α-cristobalite SiO2(101) with 4.9 NH2 per nm², etch step (*O)SiF3 + HF(g) + HF(g) → *OH + HF(g) + SiF4(g) (HF breaking the last Si-O back bond, with a second HF as the proton's relay; once the site has reacted with 2 HF), 1.63 nm² slab model by r2SCAN+rVV10 (remark: a proton is already shared or passed in the adsorbed state; other bonds change too; the surface is metastable, as it has a lower form) → zero-point correction to the activation barrier (from the adsorbed state) -0.14 eV, zero-point correction to the co-adsorption energy of both molecules before reaction 0.22 eV